Task: estimate the r²SCAN on HSE06 geometries result for Ge on Al's site next to N on O's site in alpha-Al2O3 (R-3c) (charge -1, spin 1/2, about C1 symmetry, nucleus: Al with 6 O at 1.82 to 1.99 Å, 3.59 Å from the atom with the most spin) (remark: this charge is never the stable one; the isotropic part lacks core polarization).
Answer: ²⁷Al Fermi contact coupling A_iso 8.93 MHz and b(²⁷Al) = (A∥ − A_iso)/2 0.66 MHz

Q: What does PBEsol on HSE06 geometries give for O on N's site next to Zr on Al's site in wurtzite AlN (P63mc) (charge +1, spin 1/2, about Cs symmetry, nucleus: Al with 4 N at 1.87 to 1.90 Å, 3.3 Å from the atom with the most spin) (remark: the isotropic part lacks core polarization)?
A: The ²⁷Al Fermi contact coupling A_iso is 22.7 MHz and the b(²⁷Al) = (A∥ − A_iso)/2 is 1.57 MHz.